At the r2SCAN+rVV10 level, a Br atom (in Br3Ti; bonded to Ti, and to Ru of the surface) of reacted TiBr4 (split into Br3Ti (on O and Ru) and Br (on Ru)) on Ru(0001), with a quarter layer of O in hcp hollows (2×2) (coverage 0.99 per nm²) (remark: other products may be lower) shows a bond distance R(Br–Ti) of 2.45 angstrom, an interatomic distance of the Br-Ru bond (adsorbate to substrate) of 2.59 angstrom and a Δz above the uppermost heavy atom of the adsorbate-free surface of 1.4 angstrom.